First-principles data

CuPt-ordered In0.5Ga0.5Sb [No. 160] | DFT (PBE) | cell volume per atom 33.3 Å³ per atom
zincospiroffite (Zn2Te3O8), biaxially strained by +2% in the (001) plane | LAK (remark: doubtful) | directionally averaged hole effective mass (harmonic mean) 2.160 m_e